Calculated properties

Mg2ZrN2 (space group P-3m1, #164); r2SCAN+rVV10; magnetization M 0.00 Bohr magnetons per atom
TiNb8Ga8Sb7 (space group P4mm); r2SCAN+rVV10 (remark: the magnetic order is undecided); magnetization M 0.00 Bohr magnetons per atom
Ca3Ta4O13 (space group R3m, #160); HSE; magnetization M 0.00 Bohr magnetons per atom
Ba2SrIn2O6 (space group I4/mmm, #139); HSE; magnetization M 0.00 Bohr magnetons per atom